DFT results

## (001) MoP4 surface (C2/c, #15), 10.8 Å film
MACE-MPA-0 (machine-learned potential) results
surface energy: 0.93 J/m2

## (100) Pd2CaAs2 surface (I4/mmm, #139), 4.3 Å film
PET-OMat-S (machine-learned potential) results
surface energy: 0.63 J/m2

## (001) rock-salt AlAs surface, 15.8 Å film
PBE+D3(BJ) results
remark: doubtful: it includes the strain energy of another functional's geometry
surface energy: 0.73 J/m2

## (0001) Ni2Fe3 surface (R-3m, #166), 8.1 Å film
EAM (force field) results
surface energy: 1.86 J/m2

## (100) NiTiSi2 surface (Pmn2_1, #31), 3.8 Å film
DFT-PBE results
surface energy: 1.44 J/m2

## (11-20) AlGa3SrBa surface (P3m1, #156), 8.8 Å film
PET-OMAD-S (machine-learned potential) results
surface energy: 0.78 J/m2

## Au2Cu (P-3m1), (0001) surface, 19.9 Å film
WC results
remark: doubtful: it includes the strain energy of another functional's geometry
surface energy: 0.84 J/m2

## Pb4S2SeTe (C2/m), (100) surface, 21.1 Å film
PET-OMat-S (machine-learned potential) results
surface energy: 0.39 J/m2

## BAlP2 (R3m), (11-20) surface, 7.0 Å film
revTPSS results
remark: doubtful: it includes the strain energy of another functional's geometry
surface energy: 0.67 J/m2

## (001) fcc Fe surface (Fm-3m, #225), 5.2 Å film
DFT-PBEsol results
remark: not the ground state; doubtful: it includes the strain energy of another functional's geometry
surface energy: 2.93 J/m2
measured: Fe (γ, Fm-3m): mean surface energy 2.15 J/m² (high temperature, near melting point)

## (11-20) MoNaO2 surface (R-3m, #166), 8.5 Å film
DFT-PBEsol results
surface energy: 1.26 J/m2

## (001) monoclinic ZrO2 surface (P2_1/c, #14), 5.2 Å film
rigid-ion Morse (force field) results
surface energy: 2.24 J/m2
measured: ZrO2 (monoclinic, P21/c): mean surface energy 1.9 J/m² (surface enthalpy, derived from experimental data)

## (010) SnS surface (Pnma, #62), 8.0 Å film
DFT-r2SCAN results
remark: doubtful: it includes the strain energy of another functional's geometry
surface energy: 0.35 J/m2

## (100) SnNi3 surface (Pmmn, #59), 4.2 Å film
DFT-PBEsol results
surface energy: 1.63 J/m2

## (11-20) alpha-MoB2 surface, 10.6 Å film
SevenNet-0 (machine-learned potential) results
surface energy: 1.11 J/m2

## (11-20) ScTe2Sb3Se surface (R3m, #160), 6.2 Å film
DFT-PBE results
surface energy: 0.11 J/m2

## WMoN2 (P3m1), (11-20) surface, 8.7 Å film
r2SCAN+rVV10 results
surface energy: 1.63 J/m2

## MgZrRuIn (P4mm), (110) surface, 11.6 Å film
DFT-PBE results
remark: doubtful: it includes the strain energy of another functional's geometry
surface energy: 1.30 J/m2

## Ag2S (Cmcm), (100) surface, 4.6 Å film
SevenNet-0 (machine-learned potential) results
surface energy: 0.14 J/m2

## (11-20) ZnK4P2 surface (R-3m, #166), 5.6 Å film
DFT-PBE results
remark: doubtful: it includes the strain energy of another functional's geometry
surface energy: 0.33 J/m2

## Ag (Fm-3m), (111) surface, 7.2 Å film
DFT (LDA) results
surface energy: 1.40 J/m2
measured: Ag (Fm-3m): mean surface energy 1.14 J/m² (crystal-vapor)

## (10-10) LiI surface (P6_3mc, #186), 4.0 Å film
PBE+D2 results
remark: doubtful: it includes the strain energy of another functional's geometry
surface energy: 0.21 J/m2

## WMoSi4 (Cmme), (110) surface, 3.9 Å film
WC results
remark: doubtful: it includes the strain energy of another functional's geometry
surface energy: 2.85 J/m2

## (110) KCl surface, 11.0 Å film
DFT-PBEsol results
surface energy: 0.28 J/m2
measured: KCl (Fm-3m): mean surface energy 0.11 J/m² (298 K)

## TaAs (I41md), (100) surface, 5.1 Å film
DFT-PBEsol results
surface energy: 2.60 J/m2

## (110) B2 RuAl surface, 6.3 Å film
DFT-PBE results
remark: doubtful: it includes the strain energy of another functional's geometry
surface energy: 2.18 J/m2

## (100) NiIrTi2Ge2 surface (Pmn2_1, #31), 3.9 Å film
PET-OMat-S (machine-learned potential) results
surface energy: 1.71 J/m2

## (11-20) Pb3C2Ge surface (P3m1, #156), 4.0 Å film
DFT-PBE results
surface energy: 0.48 J/m2

## (110) MgO surface, 10.5 Å film
PW91 results
remark: doubtful: it includes the strain energy of another functional's geometry
surface energy: 2.15 J/m2
measured: MgO (Fm-3m): mean surface energy 1 J/m² (298 K, in vacuum or inert gas)

## heazlewoodite (Ni3S2), (10-11) surface, 4.1 Å film
MACE-MPA-0 (machine-learned potential) results
surface energy: 0.79 J/m2

## Cd2NF (R-3m), (11-20) surface, 5.2 Å film
DFT (LDA) results
surface energy: 1.44 J/m2

## (0001) β-Ge3N4 surface (P6_3/m, #176), 7.7 Å film
TPSS results
remark: doubtful: it includes the strain energy of another functional's geometry
surface energy: 1.99 J/m2